DFT results

reaction CH4* → CH3* + H* on Si-terminated PtSi(011) (axes b < a < c) precovered with 3.8 CH3 per nm², in-plane cell area 1.58 nm² / rev-vdW-DF2 (remark: not checked against measurements) / ΔE_rxn (species adsorbed separately) -0.93 eV
wurtzite aluminum nitride, Hf_Al-Ti_Al pair, charge +1, spin 1/2, about Cs symmetry, nucleus: Al with 4 N at 1.87 to 1.90 Å, 3.17 Å from the atom with the most spin, mean of 2 alike / r²SCAN on HSE06 geometries / quadrupole coupling constant CQ(²⁷Al) 2.04 MHz / integrated spin magnetization in the atom's Voronoi volume 0.003 electrons
reaction RhCl* → Rh* + Cl* on Si-terminated MnP-type RhSi(011) (axes b < a < c) precovered with 7.6 Cl per nm², in-plane cell area 1.58 nm² / harmonic transition-state theory on RPBE//rev-vdW-DF2 (remark: the surface itself rearranges; the layer rearranges into a higher form than its reference, and a lower one may exist; the barrier may be too high, as the path starts above the reactants' lowest state; no saddle, and the path may rise further; may be too fast, as any rise to the separated fragments isn't counted) / log10 of the forward rate constant in s⁻¹ at 200 °C -16.6 / log10 of the forward rate constant in s⁻¹ at 300 °C -11.5 / log10 of the forward rate constant in s⁻¹ at 400 °C -8.0
single Fe adatom at a close-packed step of Ir(100) / transition-state theory on RPBE with r²SCAN+rVV10's prefactor (remark: the same calculation in r2SCAN+rVV10 missed its lab check on barriers) / terrace diffusion hop rate per path at 25 °C 0.0016 s⁻¹ / terrace diffusion hop rate per path at 100 °C 2.0 s⁻¹ / terrace diffusion hop rate per path at 250 °C 7000 s⁻¹ / terrace diffusion hop rate per path at 400 °C 640000 s⁻¹
4H-SiC(0001), with one H on each top Si atom, etch step (*C)3Si• + Cl2(g) → (*C)3SiCl + Cl(g) (the dangling bond taking Cl from Cl2), 0.98 nm² cell / RPBE//r²SCAN+rVV10 (remark: not checked against measurements; on the hexagonally stacked one of this polytype's two terraces) / desorption energy E_des of the volatile product 0.11 eV
dissociation of SiBrCl3* into SiCl3* and Br* on the Si-terminated HfSi(210) surface (lattice parameters b < c < a) / RPBE//rev-vdW-DF2 (remark: the path may rise further; only an estimate, as no saddle converged) / transition-state energy referenced to the vapour-phase reactant 0.59 eV
Rh atom inserted into amorphous Al3O3N, charge state +1, averaged over cells / DD-PBE0 on r²SCAN geometries (remark: not checked against measurements; a learned potential made the glass) / ΔE‡ for 10 Å migration from the lowest-energy site 2.63 eV
excess sulfur atom in a-TaN, mean over supercells, 50 % occupancy of the lowest-energy site vs. ideal triplet S2 gas / RPBE on rescaled r²SCAN geometries (remark: not checked against measurements; the glass itself settled at a site, which makes this unsure; a most stable site has a host atom moved to another place, and a lower one may have been missed; a cell of the glass isn't fully settled; a learned potential made the glass) / log₁₀[p_gas(25 °C)/bar] -34.2 / log₁₀[p_gas(100 °C)/bar] -25.3 / log₁₀[p_gas(400 °C)/bar] -9.7
Al2O3 on In0.5Ga0.5As(001) with As termination, As dangling bond (backed by one Al, one Ga and one In) with added OH (charge -1; spin moment 1 μB; 0.1 Å into the In0.5Ga0.5As from the interface; nearest its centre are H at 1.2 Å, O at 1.3 Å and Al at 1.7 Å) in a stack / PBEsol on HSE06 geometries (remark: atoms' shifts narrowly missed their lab check; one small model of the interface; the alloy is an ordered stand-in; the passivant doesn't stay bonded at the defect; the defect has rebonded away from its first site) / defect-induced initial-state Al 2p CLS of a single atom at 3.3 Å from the centre of the defect -0.17 eV / defect-induced initial-state O 1s CLS of a single atom at 3.6 Å from the centre of the defect -0.32 eV / defect-induced initial-state Al 2p CLS of a single atom at 3.7 Å from the centre of the defect -0.09 eV / defect-induced initial-state In 3d CLS of a single atom at 3.7 Å from the centre of the defect -0.02 eV / defect-induced initial-state As 3d CLS of a single atom at 3.8 Å from the centre of the defect -0.01 eV / defect-induced initial-state Al 2p CLS of a single atom at 3.9 Å from the centre of the defect -0.07 eV
protonolysis channel of the gas-phase Sn(CH3)4 + CH3C(O)OH reaction leading to Sn(CH3C(O)O)(CH3)3 + CH4 / PW6B95-D3(BJ)//ωB97X-D3(BJ) (remark: the same calculation in ωB97M-V missed its lab check on activation energies) / ΔH‡(298 K) relative to separated reactants on the singlet surface 100.1 kJ mol⁻¹
pyridine adsorbed on β-Si3N4(0001) with 6.0 Si-H and 6.0 NH per nm², coverage 0.67 × 10¹⁴ cm⁻², molecular state / RPBE-D3//r²SCAN+rVV10 (remark: not checked against measurements) / adsorbate binding energy Eb (more negative = stronger binding) -0.52 eV
rutile TiO2 in P42/mnm, W on Ti's site, charge 0, spin 1, about Cs symmetry, nucleus: Ti with 6 O at 1.88 to 2.01 Å, 2.89 Å from the atom with the most spin / r²SCAN on HSE06 geometries (remark: hardly checked against measurements for such a metal; the orbital term is left out, and may be large; in a test radical the isotropic part was over 25% off the all-electron value) / ⁴⁷Ti anisotropic hyperfine coupling b (A∥ = a + 2b) -0.75 MHz
galena (lead sulfide) in No. 225, P_S / HSE / nearest-neighbor P-Pb distance (charge state -1) 2.86 angstrom / off-centre displacement of the P atom at charge -1 0.01 angstrom
α-cristobalite SiO2(101) with a single-silanol density of 4.9 nm⁻², band of the torsion of OH bonded to Si (one mode per cell) at the reacting site before the step O-HfCl3* + HCOOH → O-HfCl2(O2CH)* + HCl (earlier: HfCl4 binds at O-H and loses Cl as HCl), in-plane cell area of 1.6 nm² / GGA-PBEsol (remark: not checked against measurements; rough, from few k-points) / IR band intensity per simulation cell (sum over both field directions parallel to the surface) 120 km/mol
wurtzite gallium nitride, Ge_Ga-Mn_Ga pair, charge +1, spin 2, about C1 symmetry, nucleus: Mn with 4 N at 1.92 to 2.08 Å, part of the defect and with the most spin / HSE (remark: transition-metal guests' couplings missed their lab check; the orbital term is left out, and may be large) / A_iso(⁵⁵Mn) -93.3 MHz / dipolar part T of the ⁵⁵Mn hyperfine interaction (A∥ = a_iso + 2T) -26.3 MHz
otherwise H-terminated InN(0001), reaction InCH3(g) + NH2* → NH(InH(CH3))* (insertion in a surface bond) at a surface In atom, H adatoms at 0.75 per surface atom, one of them on an adjacent In, 1.30 nm² cell / r²SCAN+rVV10 (remark: the surface rearranged as it relaxed) / ZPE contribution to the surface reaction barrier Ea, referenced to the adsorbed reactant -0.20 eV / ZPE correction to the transition state energy, referenced to the separated reactants -0.12 eV / zero-point vibrational contribution to ΔE_ads in the pre-reaction state 0.08 eV / ΔE_ZPE of the product state, referenced to the separated reactants -0.08 eV
a-Ga2O3, one Kr atom, energetically preferred site in one glass model, centered 2.22 Å from the nearest atom of the unperturbed network, closest approach Kr–O at 2.75 Å, guest at rest / r²SCAN+rVV10 (remark: a learned potential made the glass) / highest harmonic normal-mode frequency of the gas species with the glass network fixed 170 cm⁻¹ / 2nd highest harmonic vibrational wavenumber of the guest in the rigid glass 140 cm⁻¹ / 3rd highest guest harmonic frequency in the frozen-host approximation 100 cm⁻¹
gaseous Fe(C14H15)(C5Me5) (C14H15 has SMILES Cc1c2c(c(C)[c-]3cccc13)CCC2), from the crystal with space group P-1, 2 formula units per primitive cell / rev-vdW-DF2 / molecular dipole moment 0.84 D / lowest harmonic frequency ω_min 13 cm⁻¹ / ⟨Fe–C⟩ 2.044 angstrom
Mo interstitial within a freestanding 2H-WS2 monolayer / rev-vdW-DF2 (remark: the same atoms are lower as another defect; such values missed their lab check) / ε(1+/0) − Ev 0.02 eV / donor ionization energy (1+/0) 1.85 eV / Fermi-level position of the +1/0 charge-state transition, with the vacuum level as zero -5.91 eV / acceptor ionization energy (0/1-) 2.06 eV / Ec − ε(0/1-) -0.19 eV / Fermi-level position of the 0/-1 charge-state transition, with the vacuum level as zero -3.87 eV
clean diamond C(100)(2×1), symmetric-dimer reconstruction, reacted EtOH (split into C2H5O (on C) and H (on C)), areal coverage of 0.99 per square nanometer / r²SCAN on r²SCAN+rVV10 geometries (remark: other products may be lower) / adsorption-induced vacuum level shift ΔE_vac (relative to the surface without adsorbate) -0.65 eV
cubic Y2O3 in Ia-3, Zr on Y's site next to interstitial H, charge -1, spin 1/2, on the Y site with 6 O at a mean 2.28 Å, about C1 symmetry, nucleus: Zr with 6 O at 2.15 to 2.26 Å, part of the defect and with the most spin / HSE (remark: not checked against measurements) / ⁹¹Zr nuclear quadrupole coupling constant (NQCC) -33.3 MHz / asymmetry of the EFG tensor 0.48
MgZnO2 in Pmc21, Pd on Zn's site, an ordered alloy / HSE / highest stable charge state 2 e / lower limit of the stable charge states -1 e
AuAl2 in Fm-3m, interstitial Cl, having pushed one Au off its site / r²SCAN + defect scattering theory (remark: not checked against measurements; less reliable, as a host atom has left its site; spin-orbit coupling would change it) / dilute-limit defect resistivity per at.% 19.8 μΩ cm per at.%
(0001)-oriented hexagonal La2O3 with a hydroxylated surface carrying 10.0 OH sites per nm², C atom (bonded to H and 2 C; one of 3 alike) of intact adsorbed pyridine, areal coverage of 0.83 per square nanometer / r²SCAN ΔSCF on r²SCAN+rVV10 geometries (remark: its lab check passed, but had no case like this; one of several forms of this termination; the surface is metastable, as it has a lower form; a little less sure, as it converged slowly) / EB(C 1s) (adsorbate-free surface E_vac = 0, calibrated to one experimental line) 289.83 eV